formula, symmetry, system, method, remark, result
rhombohedral Ge1 Sb2 Te4, R3m, "Be_Sb (site 1 of 2), on 1 of 8 sublattice sites", hybrid DFT (HSE06), -, calculated largest energy gap near the Fermi level 0.396 eV; calculated electronic gap between occupied and empty levels 0.000 eV
monoclinic Al3 As2 Ga1 N2, Pm, "Zn_Al (site 1 of 3), on 1 of 12 sublattice sites", hybrid DFT (HSE06), doubtful: it includes the strain energy of another functional's geometry, substitutional energy 1.22 eV
In2 La1 Pd1, -, "(001)-oriented film, roughly 11 Å in thickness, outermost In sites occupied by Cd", DFT (PBEsol), doubtful, DOS near EF (about ±0.2 eV) 0.701 states/eV per atom
monoclinic Pt1 S3 Se1 Sn1, C2/m, "neutral Pt_Sn (next to 4 S and 2 Se), periodic cell with 48 atoms", hybrid DFT (HSE06), -, calculated largest energy gap near the Fermi level 1.639 eV; calculated electronic gap between occupied and empty levels 1.639 eV
Mo2CoB2, Immm, "(100) surface, 6.3 Å film", DFT (r2SCAN), -, electron work function 4.49 eV
Al1 Cu1 Mg2, -, "(0001)-oriented film, around 13 Å in thickness, indices relative to the ordered structure's axes", DFT (r2SCAN), -, DOS near EF (about ±0.2 eV) 0.320 states/eV per atom
monoclinic Al1 Ca2 Ga3 (010), Cm, 6.7 Å slab, hybrid DFT (HSE06), doubtful: it includes the strain energy of another functional's geometry, surface formation energy 0.91 J m-2
stannite Cu2CdSiTe4, I-42m, "Sb_Te, on 1 of 16 sublattice sites", hybrid DFT (HSE06), -, calculated largest energy gap near the Fermi level 0.933 eV; calculated electronic gap between occupied and empty levels 0.000 eV